Simulation summary

## InGaAl4Bi2Sb4 (space group Cm)
PET-OMAD-S (machine-learned potential) results
VRH shear modulus G: 24.04 GPa
VRH-averaged elastic modulus E: 61.29 GPa
Poisson's ratio (Hill): 0.275
v_L (polycrystal): 3.793 km s⁻¹
polycrystalline shear wave velocity: 2.114 km s⁻¹
θ_D from the mean sound velocity: 223.5 K

## trigonal Sn₂GeSeTe₂ (space group P3m1), under biaxial strain of -2% in the (0001) plane
DFT-r2SCAN results
ε_⊥ (normal to the (0001) plane): 2.909 %

## stannite Cu₂CdSnTe₄
DFT-PBEsol results
cell volume per atom: 29 Å^3/atom

## orthorhombic CuZnGa₂ (space group Cmcm)
optB88-vdW results
remark: doubtful: it includes the strain energy of another functional's geometry
ΔH_f: 0.0 eV/atom

## monoclinic Cu₃Ag₆In₂ (space group C2/m), keeping the Au₃Ag₆In₂ lattice
DFT-r2SCAN results
DOS within ~0.4 eV of E_F: 0.287 states/eV per atom

## triclinic C₈H₇ClO₂Ru (space group P1̄), pressurized to 4 GPa
HSE06+D3 results
longest C–X distance (X = first-shell neighbor): 1.474 angstrom
ΔV/V: -19.53 %

## wurtzite LiBr (space group P63mc)
DFT-PBEsol results
conduction-band effective mass: 0.39 m_0

## tetragonal MoRh₆Ga (space group P4/mmm)
SevenNet-0 (machine-learned potential) results
second-order elastic constant C44: 81.72 GPa
Poisson's ratio (Hill): 0.397
v_L (polycrystal): 5.293 km s⁻¹
polycrystalline shear wave velocity: 2.186 km s⁻¹
θ_D from the mean sound velocity: 301.9 K

## orthorhombic BiGa₃N₄ (space group Pmm2)
PBEsol+D3(BJ) results
cell volume per atom: 13 Å^3/atom

## Ge5Si7C4 (space group Pm), at 10 GPa
DFT-r2SCAN results
cell volume per atom: 14 Å^3/atom

## hexagonal CaFe₅ (space group P6/mmm)
DFT-r2SCAN results
magnetic moment per atom: 2.2 Bohr magnetons per atom

## trigonal MgGeZn₄O₆ (space group P3)
DFT-HSE06 results
calculated minimum direct band gap: 3.076 eV